PBEsol run on SrBiNO5 (P1), Sb substituting for Bi, 1 in 4 (remark: doubtful: it relaxed to a cell whose proportions differ from the given one's by over 8%) finished: substitution energy = -0.38 eV
PBEsol run on Ca6PtO8 (Fm-3m), S substituting for O (6-fold site), 1 in 32 finished: substitution energy = 4.01 eV
r2SCAN+SOC run on Y2Pt4NiGa3 (C222), Cd atom occupying a Ga lattice site (Cd_Ga) (8-fold site), 1 in 9 (remark: doubtful: it includes the strain energy of another functional's geometry) finished: substitution energy = 0.94 eV
HSE06 run on alpha-Sn (Fd-3m), Ti substituting for Sn, 1 in 32 finished: substitution energy = 1.80 eV
PET-OMat-S (machine-learned potential) run on MgTi3C (Pm-3m), Cu atom occupying a Mg lattice site (Cu_Mg), 1 in 7 finished: substitution energy = -0.09 eV
r2SCAN+rVV10 run on Ti2Sn (P63/mmc), Cu substituting for Sn, 1 in 12 (remark: doubtful) finished: substitution energy = 1.34 eV
SevenNet-l3i5 (machine-learned potential) run on Ca3LaTi4O12 (Pm), F substituting for O (site 4 of 8), 1 in 24 finished: substitution energy = 0.13 eV
HSE06 run on In4Au3SnBi (P3m1), Ga substituting for In (site 4 of 4), 1 in 16 finished: substitution energy = 0.22 eV
PET-MAD-S 1.6 (machine-learned potential) run on Hf2TaRu (P4/mmm), Zr substituting for Hf, 1 in 16 finished: substitution energy = 0.17 eV
HSE06 run on TiRh3 (P63/mmc), Ru atom occupying a Rh lattice site (Ru_Rh), 1 in 18 (remark: doubtful: it includes the strain energy of another functional's geometry) finished: substitution energy = 0.57 eV
WC run on Ba2Pd6AlAs (R-3m), Ga atom occupying an Al lattice site (Ga_Al), 1 in 4 (remark: doubtful: it includes the strain energy of another functional's geometry) finished: substitution energy = 0.19 eV
PBEsol run on AgIn3 (Pm-3m), Sn atom occupying an In lattice site (Sn_In) (10-fold site), 1 in 18 finished: substitution energy = 0.01 eV
PET-OMat-S (machine-learned potential) run on TiCo3 (C2/m), Ta atom occupying a Ti lattice site (Ta_Ti) (site 1 of 2), 1 in 9 finished: substitution energy = 0.06 eV
PBEsol run on SrAg8Ga4 (P-1), Cu atom occupying an Ag lattice site (Cu_Ag) (10-fold site), 1 in 16 finished: substitution energy = 0.14 eV
PBEsol run on Nb3Au2 (I4/mmm), Mo substituting for Au, 1 in 10 finished: substitution energy = 1.42 eV
r2SCAN+D3(BJ)-ATM run on LaScBi2O6 (R3), Sn atom occupying a Bi lattice site (Sn_Bi) (site 2 of 2), 1 in 6 finished: substitution energy = -0.22 eV
SOGGA run on MgZrRhIn (F-43m), Hf substituting for Zr, 1 in 16 (remark: doubtful: it includes the strain energy of another functional's geometry) finished: substitution energy = 0.23 eV
LDA run on MgZn2SSe2 (Imm2), As atom occupying a Se lattice site (As_Se) (next to 4 Zn), 1 in 10 (remark: doubtful: it includes the strain energy of another functional's geometry) finished: substitution energy = 2.30 eV
r²SCAN run on Co3Ni5Ge8 (Pm), In atom occupying a Ge lattice site (In_Ge) (site 2 of 8), 1 in 16 finished: substitution energy = 0.89 eV
LDA run on NaH3N2C2O3 (P21/m), P atom occupying an O lattice site (P_O) (site 1 of 3), 1 in 12 (remark: doubtful: it includes the strain energy of another functional's geometry) finished: substitution energy = 4.44 eV
r²SCAN run on Mg4IrPtSn2 (P-6m2), Ni atom occupying an Ir lattice site (Ni_Ir), 1 in 4 (remark: doubtful) finished: substitution energy = 1.13 eV
LDA run on L12 Fe3Pt, Cu atom occupying a Fe lattice site (Cu_Fe), 1 in 24 (remark: doubtful: it includes the strain energy of another functional's geometry) finished: substitution energy = -0.08 eV
PBEsol run on Ga2GeO5 (Pnnm), Se atom occupying an O lattice site (Se_O) (site 2 of 4), 1 in 20 finished: substitution energy = 3.76 eV
r2SCAN+rVV10 run on Zr3TaCr8 (Cm), Y substituting for Zr (next to 12 Cr, 3 Ta and 1 Zr), 1 in 9 finished: substitution energy = 1.79 eV